Calculated properties

Within hybrid DFT (HSE06), AgCuSnTe3 (P2_1/m, monoclinic) (ε_[100] = +1.6%, uniaxial) is found to have a DOS near EF (about ±0.4 eV) of 0.378 states/eV per atom.

Ba3HfZr2As6 (C2/m, monoclinic) was studied in DFT-PBEsol, where its DOS near EF (about ±0.4 eV) equals 0.229 states/eV per atom, its Voigt–Reuss–Hill shear modulus equals 39.28 GPa, its Hill-averaged Young's modulus equals 99.15 GPa, its VRH Poisson's ratio equals 0.262, its aggregate compressional wave velocity VP equals 4.305 km s⁻¹ and its vt (polycrystal) equals 2.445 km s⁻¹.

Within DFT (r2SCAN), YSi2 (C2/c, monoclinic) (with the lattice vectors of NpSi2) is found to have a DOS near EF (about ±0.4 eV) of 0.409 states/eV per atom.

Within DFT (r2SCAN), HfSb (Cmcm, orthorhombic) is found to have a DOS near EF (about ±0.4 eV) of 0.494 states/eV per atom and an energy relative to the P63/mmc phase of -80.00 meV per atom.

Sn7Si2C3 (P3m1) was studied in DFT (r2SCAN), where its DOS near EF (about ±0.4 eV) equals 0.354 states/eV per atom.

Within PBEsol+SOC, Mg2GdPt9 (R-3m, rhombohedral) is found to have a DOS near EF (about ±0.4 eV) of 0.677 states/eV per atom, a largest local magnetic moment (spin contribution) of 6.716 μ_B and a highest atom-resolved orbital moment mL in absolute value of 0.092 μ_B.

Within r2SCAN+D3(BJ), C26H12Cl4GaSe14 (P2_1/m, monoclinic) (remark: doubtful: the average over energy may be far from the value at the Fermi level itself, and can even change the other way) is found to have a DOS near EF (about ±0.4 eV) of 0.053 states/eV per atom.

V5S4Se6 (P3m1, trigonal) (with the lattice vectors of Sn5S4Se6) was studied in r2SCAN+D3(BJ), where its DOS near EF (about ±0.4 eV) equals 0.828 states/eV per atom, its DOS spin polarization near EF equals 78.65 % and its largest local magnetic moment (spin contribution) equals 1.578 μ_B.

Pt3AuSn8 (R-3, rhombohedral) (4.5 GPa) was studied in DFT (r2SCAN), where its DOS near EF (about ±0.4 eV) equals 0.460 states/eV per atom.

Zn2V3MnO8 (R-3m, rhombohedral) was studied in BEEF-vdW, where its DOS near EF (about ±0.4 eV) equals 0.544 states/eV per atom, its DOS spin polarization near EF equals 87.14 % and its largest local magnetic moment (spin contribution) equals 3.871 μ_B.

VWMoPd (P4mm, tetragonal) (P4mm configuration, 29% heteroatomic pairs) was studied in r2SCAN+SOC, where its DOS near EF (about ±0.4 eV) equals 0.656 states/eV per atom.

Cr3Hf2Ta3C8 (P2/m, monoclinic) was studied in hybrid DFT (HSE06), where its DOS near EF (about ±0.4 eV) equals 0.175 states/eV per atom, its DOS spin polarization near EF equals 29.47 % and its largest local magnetic moment (spin contribution) equals 2.438 μ_B.